compound  case  theory  remark  band composition (share of the assigned motion) [%]
α-cristobalite SiO2(101) with 4.9 single silanols per nm²  band of the symmetric Si-N stretch of N bonded to two C and Si (mixed with the Si-C stretch of CH3 bonded to Si; symmetric N-C stretch of CH3 bonded to N; one mode per cell) at the reacting site after the step O-H* + SiMe2(NMe2)2 → O-SiMe(NMe2)2* + CH4, 1.6 nm² cell  r2SCAN+rVV10  the product may have lower forms; less sure, as it couples to atoms that were held  37